DFT results

We ran DFT-LDA on a (100)-oriented surface of SnSe₃ in P2₁/m (11.1 Å thick film) and found that its calculated VBM–CBM gap is 0.2 eV.